First-principles data

According to B3LYP-D4/C-PCM, the second intermediate in the aqueous cleavage of the Si-Si bond of Si(OH)F-Si on an edge of a ten-atom cage cut from silicon and capped with H, as on a (100) face (a cluster model of silicon) by acid hydrolysis with H3O⁺ (3 further explicit waters, etchant at 1 mol/L, associative path; at this point: adduct) has a Si-Si distance (bond to the leaving group) of 2.459 Å.